DFT results

[rev-vdW-DF2] WMo₃Te₈ [P-6m2, No. 187]: ΔEf = -0.21 eV atom⁻¹